bixbyite In2O3 (Ia-3), F on O's site next to interstitial F, charge +1, spin 1/2, about C1 symmetry, nucleus: In with 6 O at 2.09 to 2.22 Å, 2.09 Å from the atom with the most spin by r²SCAN on HSE06 geometries (remark: the isotropic part lacks core polarization) -> A_iso(¹¹⁵In) -242 MHz, ¹¹⁵In anisotropic HF coupling A_aniso (A∥ = A_iso + 2A_aniso) 4.70 MHz
IGZO (InGaZnO4) (#10), Al_Ga-O_i complex, Ga and Zn ordered in rows, charge +1, spin 1/2, about Cs symmetry, nucleus: In with 6 O at 2.13 to 2.36 Å, 2.36 Å from the atom with the most spin by hybrid DFT (HSE06) (remark: the isotropic part lacks core polarization) -> A_iso(¹¹⁵In) -12.8 MHz, ¹¹⁵In anisotropic HF coupling A_aniso (A∥ = A_iso + 2A_aniso) -0.58 MHz